First-principles data

## cubic TiMnNiAl [F-43m]
PET-OMat-S (machine-learned potential) results
cell volume per atom: 12.6 Å³ per atom

## monoclinic InAlSe3 [C2/m], P = 6 GPa
SevenNet-l3i5+D3(BJ) (machine-learned potential) results
remark: doubtful: it relaxed to a cell whose proportions differ from the given one's by over 8%
cell volume per atom: 21.9 Å³ per atom